Simulation summary

ZnAl (P63/mmc) | r2SCAN meta-GGA | flat-surface solar absorptance 15 % | plasmonic quality factor −ε_1/ε_2 at 633 nm 1.41 | optical reflectance for 633 nm light 86 % | T_vis (daylight, 10 nm thick film) 7 % | reflectance contrast between polarisations at 633 nm 2 points | ω_p,mid/ω_p,max (principal values) 0.89
CeOsAsN (#129) | r2SCAN meta-GGA | ρ_calc 10.13 g/cm³ | E_compound − E_competing phases 44 meV per atom | cohesive energy of the solid 5.91 eV atom⁻¹ | D(E_F) 0.34 per eV per atom
cubic Cs3AlF6 (Fm-3m) | r2SCAN, of the electrons alone, at long wavelengths | index of refraction 1.490 | birefringence 0.000
epsilon-Ti2N | linear response in PBEsol | λ_e-ph 0.31
Na2ZnGeS4 (#82) | r2SCAN meta-GGA | ε_s 8
Cs2SrCl4 (#55) | r2SCAN+rVV10 | ε_s 5
CsKLa2O4 (#6) | HSE06 hybrid DFT | theoretical lowest direct bandgap 4.89 eV
PdTe (#160) | phonons alone in r2SCAN, at 300 K | mean free path of conduction electrons at 300 K with the r2SCAN meta-GGA 6.6 nm
SrPb3GeSe5 (Cm) | r2SCAN+rVV10 | DOS effective mass of electrons m_de 0.41 m_e | electron effective mass in the lightest direction 0.18 m_e | largest principal value of the conduction-band effective mass tensor 0.96 m_e | energy separation to the next conduction band at the CBM 1.02 eV | density of states effective mass of holes m_dh 0.70 m_e | smallest principal effective mass of holes 0.18 m_e
KI3Cl2 (P2/c) | r2SCAN+rVV10 | formation energy from the elements -0.8 eV atom⁻¹
layered LiCoO2 (R-3m) | r2SCAN+U, of the electrons alone, at long wavelengths | birefringence 0.553 | index of refraction 2.300
VCuP (Pnma) | r2SCAN meta-GGA | formation energy from the elements -0.5 eV atom⁻¹
Zn3Ga2Al (P63/mmc) | r2SCAN meta-GGA | magnetization M 0.0 μB per atom
BaMg2Sn2 (#129) | r2SCAN+rVV10 | ρ_calc 4.87 g/cm³ | E_compound − E_competing phases 9 meV per atom | cohesive energy of the solid 3.15 eV atom⁻¹ | D(E_F) 0.22 per eV per atom
ThTe2 (Fm-3m) | HSE06, of the electrons alone, at long wavelengths | birefringence 0.000 | index of refraction 3.190
InGa2Se3 (#63) | r2SCAN+rVV10 with independent particles and HSE06's gap | independent-particle electronic dielectric constant 7.31 | spread of the absorption onset energy E_onset between polarisations 1.19 eV | maximum theoretical power conversion efficiency (PCE) of a solar absorber layer 500 nm thick 23.5 % | abs. coeff. (589 nm) 1.61 per μm
KLaSiS4 (#4) | r2SCAN+rVV10 | energy separation to the next band at the valence band maximum 0.28 eV | smallest vertical gap to the next band up among states near the conduction band edge 0.38 eV | smallest separation ΔE_min to the next band for near-edge hole states 0.15 eV
ScAu2 (#139) | r2SCAN with the coupling to phonons | r2SCAN Sommerfeld coefficient 2.75 mJ/(mol K²)
Br3F (#8) | r2SCAN+rVV10 with independent particles and HSE06's gap, where absorption reaches 1 per μm (remark: by direct transitions alone, 0.12 eV above the indirect gap) | photon energy at which the absorption coefficient reaches 1 μm⁻¹ 3.08 eV
HgCl2 (#166) | r2SCAN+rVV10, averaged at 300 K | ⟨m_h*⟩ 1.768 m_e
Ti6RuAs (#200) | r2SCAN meta-GGA | ρ_calc 6.11 g/cm³ | E_compound − E_competing phases 155 meV per atom | cohesive energy of the solid 5.09 eV atom⁻¹ | D(E_F) 1.28 per eV per atom
Y2PdAg (#225), wavelength: 633, thickness: 10 | DFT (PBEsol) | smallest eigenvalue of the plasma frequency tensor 5.40 eV | ω_p,mid/ω_p,max (principal values) 1 | optical reflectance for 633 nm light 50 % | plasmonic quality factor −ε_1/ε_2 at 633 nm 0.35 | CIELAB L* 72 | redness (a*) 0.00
Y2O3 (Pbcn) | r2SCAN meta-GGA | compression modulus 157 GPa; vs expt.: Y2O3 (Ia-3): bulk modulus 145 GPa
Na3Ra5Pt (I4mm) | anisotropic Eliashberg theory in PBEsol | T_c (aniso. Eliashberg) 0.0 K